NH₂ on pristine cubic (bixbyite) Y₂O₃(111), coverage 0.52 per nm², intact by r2SCAN+rVV10 → adsorbate net charge from Bader analysis -0.74 e, shift in the local vacuum level above the surface upon adsorption -0.03 eV, adsorbate magnetic moment, Hirshfeld spin analysis, magnitude 0.03 Bohr magnetons
α-Al2O3 in R-3c, C on Al's site next to interstitial O, charge 0, spin 1/2, about C1 symmetry, nucleus: Al with 6 O at 1.80 to 2.02 Å, 1.86 Å from the atom with the most spin by hybrid DFT (HSE06) (remark: this charge is never the stable one; the isotropic part lacks core polarization) → smallest-magnitude principal component of A(²⁷Al) -9.61 MHz, ²⁷Al principal hyperfine constant Aii (middle in magnitude) -11.5 MHz, largest-magnitude principal value of the ²⁷Al hyperfine tensor -12.4 MHz